Simulation summary

gaseous TiCl4(NMe3), name: tetrachloro(trimethylamine)titanium
functional: binary-encounter-Bethe (BEB) theory on Hartree-Fock orbitals with an ωB97M-V threshold
remark: not checked against measurements
electron collisional ionisation rate coefficient in a Maxwellian plasma with kT_e = 2 eV: 3.3e-16 m³/s
electron collisional ionisation rate coefficient in a Maxwellian plasma with kT_e = 3 eV: 3.4e-15 m³/s

gaseous WF5(OiPr), name: pentafluoro(isopropoxo)tungsten
functional: binary-encounter-Bethe (BEB) theory on G0W0 levels//ωB97X-D3(BJ)
remark: not checked against measurements
electron collisional ionisation rate coefficient in a Maxwellian plasma with kT_e = 2 eV: 9e-17 m³/s
electron collisional ionisation rate coefficient in a Maxwellian plasma with kT_e = 3 eV: 1.3e-15 m³/s
electron collisional ionisation rate coefficient in a Maxwellian plasma with kT_e = 5 eV: 1.3e-14 m³/s
electron collisional ionisation rate coefficient in a Maxwellian plasma with kT_e = 10 eV: 9.3e-14 m³/s

gaseous NHBr, name: bromohydridonitrogen
functional: binary-encounter-Bethe (BEB) theory on Hartree-Fock orbitals with an ωB97M-V threshold
remark: not checked against measurements
electron collisional ionisation rate coefficient in a Maxwellian plasma with kT_e = 2 eV: 1.6e-16 m³/s
electron collisional ionisation rate coefficient in a Maxwellian plasma with kT_e = 3 eV: 1.4e-15 m³/s

gaseous Rh(iPr-amd)(CO), name: carbonyl(N,N'-diisopropylacetamidinato)rhodium
functional: binary-encounter-Bethe (BEB) theory on G0W0 levels//ωB97X-D3(BJ)
remark: not checked against measurements
electron collisional ionisation rate coefficient in a Maxwellian plasma with kT_e = 2 eV: 2e-15 m³/s
electron collisional ionisation rate coefficient in a Maxwellian plasma with kT_e = 3 eV: 1.1e-14 m³/s
electron collisional ionisation rate coefficient in a Maxwellian plasma with kT_e = 5 eV: 6e-14 m³/s
electron collisional ionisation rate coefficient in a Maxwellian plasma with kT_e = 10 eV: 2.8e-13 m³/s